Calculated properties

- LaPdGa₅ in No. 123: PBEsol bulk modulus B_0 82 GPa
- MgLaCoAl₂ in No. 123: r²SCAN unit cell dimension a 4.574 Å, c 4.761 Å, theoretical density 4.604 g/cm3, ⟨d_NN⟩ 2.495 Å
- Sr₃Sc₂Au₂O₅Se₂ in No. 139: PBEsol (remark: without LO-TO splitting) highest optical phonon frequency at Γ 741 cm⁻¹
- Zr₃Ti₃Ge₂P in No. 189: MACE-MPA-0 (machine-learned potential) bulk modulus B_0 145 GPa